- Ge(100)-(2×1), with one OH and one H on each dimer, and every OH on the same side of the row, N atom (in N2, which has no bond to the surface; bonded to N; accepting an H bond from O; one of 2 alike) of reacted N2O (split into N2 (with no bond to the surface) and O (on Ge)), coverage 0.78 per nm²: HSE06 ΔSCF on r²SCAN+rVV10 geometries (remark: other products may be lower; less sure, as electrons probably drifted into a level that the hole pulls down; a charge-transfer final state, so the main line may lie higher) core-level N 1s binding energy (from the vacuum level of the adsorbate-free surface, calibrated to one measured line) 406.59 eV
- amorphous InGaZnO4 of low density (5.53 g/cm³), O atom (of a hydroxyl; neighbours Zn at 1.98 Å (which has 4 O), In at 2.15 Å (5 O), In at 2.49 Å (6 O); H at 1.020 Å; 1.02 Å from the defect) at interstitial H (charge +1; as a hydroxyl; nearest metals Zn at 2.3 Å, Ga at 2.5 Å, In at 2.6 Å, Zn at 2.8 Å and In at 2.9 Å), 1 eV broadening, energy scale calibrated to ZnO's measured peak: r²SCAN with half a core hole (remark: not checked against measurements; a learned potential made the glass) peak cross-section of the O K-edge absorption (1st of 3 peaks) 0.67 Mb, peak cross-section of the O K-edge absorption (2nd of 3 peaks) 1.07 Mb, peak cross-section of the O K-edge absorption (3rd of 3 peaks) 1.32 Mb
- bare m-ZrO₂(1̄11), band of the Si-O stretch of O bonded to Si and two Zr (mixed with the skeletal bend at Si bonded to three C and O; one mode per cell) at the reacting site after the step SiMe3(NMe2) → SiMe3* + NMe2*, cell area 1.3 nm²: r²SCAN+rVV10 (remark: the product may have lower forms) mean length of the stretching bonds 1.656 Å, Cartesian force constant between the bond's two atoms (along the bond) 21.3 eV/Å², share of the named motion in the band 60 %
- amorphous oxide with a metal composition of In:Ga:Zn = 1:4:1, O atom (neighbours Ga at 1.89 Å (which has 4 O), In at 2.11 Å (5 O), Ga at 2.16 Å (5 O), In at 2.21 Å (6 O)), defect-free, melt-quenched sample 2, broadened by 1 eV, energy scale aligned to the experimental peak of ZnO: r²SCAN with a full core hole (remark: not checked against measurements; a learned potential made the glass) peak cross-section of the O K-edge absorption (1st of 4 peaks) 1.03 Mb, peak cross-section of the O K-edge absorption (2nd of 4 peaks) 1.08 Mb, peak cross-section of the O K-edge absorption (3rd of 4 peaks) 0.68 Mb, peak cross-section of the O K-edge absorption (4th of 4 peaks) 0.39 Mb